Computed values

BeP2 (C2/c) / r²SCAN+rVV10 / density 2.50 g/cm³ / energy above competing phases -218 meV/atom / cohesive energy 4.06 eV/atom [experiment: BeP2 (phase not stated): density 2.49 g/cm³]
cubic ZnS / Boltzmann equation in r²SCAN / share of the lattice thermal conductivity that is tunnelling between modes at 300 K by the Boltzmann equation in r2SCAN 1.07 % / ratio of the best direction's lattice thermal conductivity to the worst's at 300 K by the Boltzmann equation in r2SCAN 1.00 / lattice thermal conductivity in its worst direction at 300 K by the Boltzmann equation in r2SCAN 35.96 W/(m K) / mean width of the phonons, as a share of their frequency, at 300 K by the Boltzmann equation in r2SCAN 1.79 % / mean lattice thermal conductivity at 300 K by the Boltzmann equation in r2SCAN 35.96 W/(m K) / mean lattice thermal conductivity in r2SCAN at 300 K in grains of 20 nm 4.52 W/(m K) [experiment: thermal conductivity 27 W/(m K) (cubic, single crystal, undoped)]
KBaPSe4 (Pnma) / HSE06 / computed least direct gap 2.05 eV
Sr3Fe2O5 (Immm) / Boltzmann equation in r²SCAN (remark: without scattering by spins) / ratio of the best direction's lattice thermal conductivity to the worst's at 300 K by the Boltzmann equation in r2SCAN 1.64 / lattice thermal conductivity in its worst direction at 300 K by the Boltzmann equation in r2SCAN 3.85 W/(m K) / mean lattice thermal conductivity in r2SCAN at 300 K 5 W/(m K)
Ca2VN3 (C2/c), (001) surface / r²SCAN+rVV10 / surface energy 1.4 J/m²
CuFeO3 (R-3) / HSE06, harmonic / zero-point energy by HSE06 68.8 meV per atom / lowest phonon among the waves that double the cell (negative if imaginary) by HSE06 132 cm⁻¹ / top of the phonon spectrum by HSE06 663 cm⁻¹ / root-mean-square displacement of O along one axis at 0 K by HSE06 0.0519 Å / mean force constant of O by HSE06 204 N/m / root-mean-square displacement of O along one axis at 298 K by HSE06 0.068 Å
Tm2Te5 (Cmcm) / r²SCAN+rVV10 / density 8.02 g/cm³ / energy above competing phases 35 meV/atom / states at Fermi level 0.16 per eV per atom
IrSbS (Pca21) / r²SCAN+rVV10 / shear modulus 100 GPa / Young's modulus 248 GPa
InTeS (P21) / r²SCAN+rVV10 / density 4.88 g/cm³ / energy above competing phases 117 meV/atom / cohesive energy 3.18 eV/atom
Zr2Sb (I4/mmm) / the bands' velocities (r²SCAN, with PBEsol's spin-orbit correction) / plasma energy in r2SCAN, with any correction for spin-orbit coupling 3.60 eV
CaP2 (I4122) / r2SCAN / bulk modulus 37 GPa
Cs2Sb4S7 (C2/c) / perturbation theory (r²SCAN) / electronic permittivity, as AMSET was given it 6.3
CuMoO4-III / r2SCAN / shear modulus 53 GPa / Young's modulus 137 GPa
LaIrP (I41md) / r²SCAN, Reuss's bound at 300 K / Reuss bulk modulus at 300 K by r2SCAN 131.7 GPa
BaNiIn2 (Cmcm) / phonons alone in r²SCAN, at 300 K / mean free path of electrons at 300 K in r2SCAN, with any correction for spin-orbit coupling 6.5 nm / phonon-limited resistivity at 300 K in r2SCAN, with any correction for spin-orbit coupling 33.18 μΩ cm
CaBi2O6 (P-31m) / r2SCAN / lattice thermal conductivity along a at 300 K by the Boltzmann equation in r2SCAN 8.25 W/(m K) / lattice thermal conductivity along b at 300 K by the Boltzmann equation in r2SCAN 8.25 W/(m K) / lattice thermal conductivity along c at 300 K by the Boltzmann equation in r2SCAN 3.74 W/(m K) / free path beyond which half of the heat is carried at 300 K by the Boltzmann equation in r2SCAN 35.4 nm / mean lattice thermal conductivity with one isotope of each element at 300 K by the Boltzmann equation in r2SCAN 6.77 W/(m K) / share of the heat-carrying phonons' scattering that is by four-phonon collisions at 300 K by the Boltzmann equation in r2SCAN 4.3 %
α-Sr2VO4 (I4/mmm) / r2SCAN / density 5.27 g/cm³ / energy above competing phases -8 meV/atom / cohesive energy 5.83 eV/atom / states at Fermi level 0.26 per eV per atom
Sb2OSe2 (C2/m) / r²SCAN+rVV10 / density 5.77 g/cm³ / energy above competing phases 6 meV/atom / cohesive energy 3.42 eV/atom
Ba5Bi2O2 (112) (P4/mmm) / r²SCAN+rVV10 / surface energy 0.6 J/m²
GaSb3O6 (Cmc21) / r²SCANh / net moment 0.0 μB per atom
V2GaC (P63/mmc) / r2SCAN / phonon-limited resistivity at 300 K along the best direction in r2SCAN, with any correction for spin-orbit coupling 17.50 μΩ cm
YNbPt6 (P4/mmm) / r2SCAN / energy of formation -0.9 eV per atom
Cu3SiS4 (Pmn21) / Meep, on r²SCAN / wire-grid extinction ratio at 365 nm 3.8 dB / wire-grid transmittance at 365 nm 91 %
SrGeOSe2 (P212121) / phonons at Γ and the response to a field (r²SCAN+rVV10) / static permittivity, as AMSET was given it 11.0 / polar phonon's effective energy 19 meV